Simulation summary

[r²SCAN] orthorhombic intermetallic Fe5RuIr6 in Immm: theoretical energy band gap = 0.00 eV